{"formula": "monoclinic Mo4W", "sg": "C2/m, monoclinic", "xc": "DFT-r2SCAN", "worst-axis resistivity scaling figure of merit ρ0 × λ [×10⁻¹⁶ Ω m²]": 7.76}
{"formula": "Ba8CuAu3", "sg": "R-3m", "xc": "r²SCAN+rVV10", "remark": "metallic, and in good metals electrons carry most of the heat", "ratio of bulk modulus to shear modulus": 2.06, "longitudinal sound velocity [km/s]": 2.01, "S-wave velocity VS [km/s]": 1.09, "average speed of sound [km/s]": 1.22, "Debye temperature (ΘD) [K]": 100, "amorphous limit of the lattice thermal conductivity [W m-1 K-1]": 0.18}
{"formula": "cubic Mg4P6N12Se", "sg": "I-43m, cubic", "xc": "DFT-r2SCAN", "Vzz at the N nucleus [×10²¹ V/m²]": 5.71, "ηQ(N)": 0.61, "N NQCC (absolute value) [MHz]": 2.82, "highest N NQR frequency [MHz]": 2.55, "Vzz at the Se nucleus [×10²¹ V/m²]": 0.00}
{"formula": "tetragonal Pd5CoSe", "sg": "P4/mmm, tetragonal", "xc": "DFT-r2SCAN", "plasma frequency ωp [eV]": 2.92, "root-mean-square Fermi velocity [×10⁵ m/s]": 3.58, "ρ0 × λ [×10⁻¹⁶ Ω m²]": 23.6, "minimum plasma energy ħω_p [eV]": 2.81, "maximum plasma frequency [eV]": 3.13, "ρλ product along the best axis [×10⁻¹⁶ Ω m²]": 22.7}
{"formula": "monoclinic TcNaH2Cl8", "sg": "C2/m, monoclinic", "xc": "r²SCAN+rVV10", "mean Na Bader volume [Å³]": 9.3, "mean Tc Bader volume [Å³]": 11.7, "mean H Bader volume [Å³]": 3.8, "mean Cl Bader volume [Å³]": 29.7}
{"formula": "triclinic C12H9ClN2O2Ru", "sg": "P-1, triclinic", "xc": "r²SCAN+rVV10", "energy above the hull (EAH) [meV per atom]": 224, "E_coh [eV atom⁻¹]": 5.27, "density [g cm⁻³]": 1.96}
{"formula": "monoclinic Ta3S4", "sg": "C2/m, monoclinic", "xc": "DFT-r2SCAN", "plasma frequency ωp [eV]": 2.45, "root-mean-square Fermi velocity [×10⁵ m/s]": 3.10, "ρ0 × λ [×10⁻¹⁶ Ω m²]": 27.5, "minimum plasma energy ħω_p [eV]": 1.54, "maximum plasma frequency [eV]": 3.32, "ρλ product along the best axis [×10⁻¹⁶ Ω m²]": 15.6}
{"formula": "monoclinic BiSc6P2Se3", "sg": "C2/m, monoclinic", "xc": "DFT-r2SCAN", "worst-axis resistivity scaling figure of merit ρ0 × λ [×10⁻¹⁶ Ω m²]": 52.2}
{"formula": "cubic AlPtMnTi", "sg": "F-43m, cubic", "xc": "r²SCAN+SOC", "VB split-off energy [eV]": 0.077, "spin splitting of the valence band [meV]": 20, "conduction band spin-splitting energy [meV]": 0.00, "CB spin-splitting coefficient α [eV Å]": 0.09}
{"formula": "triclinic Zn7S2O18H10", "sg": "P-1, triclinic", "xc": "DFT-HSE06", "calculated Eg [eV]": 5.14}
{"formula": "tetragonal Pt4CaSb2", "sg": "P42/mnm, tetragonal", "xc": "DFT-r2SCAN", "worst-axis resistivity scaling figure of merit ρ0 × λ [×10⁻¹⁶ Ω m²]": 21.8}
{"formula": "Cu2AsSe2S", "sg": "Cmc21", "xc": "DFT-r2SCAN", "worst-axis resistivity scaling figure of merit ρ0 × λ [×10⁻¹⁶ Ω m²]": 46.5}